First-principles data

We ran LAK with a full core hole on r2SCAN geometries on an O atom (neighbours Ga at 1.82 Å (which has 4 O), In at 2.06 Å (4 O), In at 2.24 Å (5 O); 3.21 Å from the defect) at an O vacancy (charge +2; the missing O was bonded to 2 Ga and 1 Zn; nearest metals Zn at 2.1 Å, Ga at 2.7 Å, Ga at 2.9 Å, Ga at 3.3 Å and Ga at 3.3 Å) in amorphous In-Ga-Zn oxide (In:Ga:Zn = 1:2:1) (1 eV broadening, energy scale calibrated to ZnO's measured peak) (remark: such values missed their lab check; a learned potential made the glass; includes a lasting rearrangement of the glass) and found that its oxygen K-edge XAS onset (0.25 Mb cross-section threshold) is 531.40 eV, its normalized first moment of the O K-edge XAS spectrum over 528–548 eV is 538.44 eV, its oxygen K-edge absorption peak energy (1st of 2 peaks) is 532.7 eV and its position of the 2nd of 2 oxygen K-edge absorption peaks is 537.1 eV. When the etch step (*Ge)(*Si)SiF2 + HF(g) → (*Ge)SiF3 + *SiH (HF breaking the Si-Si back bond; once the site has reacted with 1 F2; Ge in place of one of the site's Si neighbours) on F-terminated Si(100)-(2×1) (one F per dimer atom) (cell area 1.18 nm²) is calculated with rev-vdW-DF2//r2SCAN+rVV10 (remark: r2SCAN+rVV10 missed its lab check on barriers), the activation barrier relative to the adsorbed reactants is 1.34 eV, the E(TS) − E(separated reactants) is 1.04 eV, the reverse activation energy is 2.16 eV and the overall energy barrier (largest rise from any state to a later one) is 1.34 eV. We ran r2SCAN on an H on metal at an O vacancy holding one H (charge -1; with two electrons trapped on metals) in a-InGaZnO (In:Ga:Zn = 4:2:3) (remark: such values missed their lab check, which had only other elements; a learned potential made the glass; most sites may ionize in a larger cell; some sites include a lasting rearrangement of the glass; most sites are probably less stable than at charge +1) and found that its magnitude of the ²H NQCC C_Q, 15-site average is 0.060 MHz, its magnitude of the ²H NQCC C_Q, lowest of 15 sites is 0.026 MHz, its max abs(C_Q) for ²H over 15 sites is 0.088 MHz, its site-to-site variation in the absolute ²H quadrupole coupling constant C_Q (1σ, 15 sites) is 0.017 MHz, its size of the quadrupole coupling C_Q of ²H (mean over the 4 sites where it's bonded to 1 Ga and 1 Zn) is 0.070 MHz and its size of the quadrupole coupling C_Q of ²H (mean over the 3 sites where it's bonded to 2 In) is 0.056 MHz. When the etch step (*N)3Si(NH2) + HF(g) → (*N)3SiF + NH3(g) (HF replacing NH2, with a neighbouring group of the surface as the proton's relay) on a-Si3N4 surface model with 4.3 NH2 sites and 4.3 NH sites per nm² (reaction site: Si, initial bonds to N: 1.72, 1.75, 1.77 and 1.77 Å, bond broken: 1.72 Å, cell area: 1.16 nm²) is calculated with r2SCAN+rVV10 (remark: one patch of a glass that a learned potential made; one site of one small amorphous model; the surface is metastable, as it has a lower form), the slab HOMO energy vs. vacuum before the reaction step is -4.52 eV and the slab LUMO energy vs. vacuum before the reaction step is -0.78 eV. We ran transition-state theory on ωB97M-V//PBE0-D3(BJ) on the gas-phase reaction HfCp(NMe2)3 → HfCpH(NMe2)2 + MeN=CH2 (remark: not checked against measurements) and found that its log10 of the first-order rate coefficient at the high-pressure limit, in s⁻¹, at 200 °C is -8.5, its log10 of the first-order rate coefficient at the high-pressure limit, in s⁻¹, at 300 °C is -4.8 and its log10 of the first-order rate coefficient at the high-pressure limit, in s⁻¹, at 400 °C is -2.2. We ran rev-vdW-DF2 on the reaction AlCpCl* → Al(Cp)* + Cl* on Al-terminated θ-CuAl2(001) (remark: this method puts whole depositions too far uphill) and found that its ΔE of reaction with adsorbates at infinite separation is 0.16 eV. When Mn-doped orthorhombic Pbcn HfO2 with 6.25% of cation sites doped and charge-compensating O vacancies on 3.12% of O sites (stress-free, Hf30Mn2O62 SQS supercell, one configuration) is calculated with HSE06 on r2SCAN+rVV10 geometries (remark: not checked against measurements), the HOMO energy relative to the polar Pca2_1 phase, anion-aligned is 0.15 eV and the conduction band edge relative to that of the polar Pca21 phase, with levels aligned at the anions is -0.03 eV. We ran r2SCAN+rVV10//rev-vdW-DF2 on the reaction IrCp(CO)2* → IrCp(CO)* + CO* on Si-terminated IrSi(011) (axes b < a < c) (remark: the same calculation in rev-vdW-DF2 missed its lab check) and found that its reaction barrier measured from the adsorbed reactant is 0.27 eV and its apparent activation barrier, referenced to the gas-phase reactant is -2.48 eV.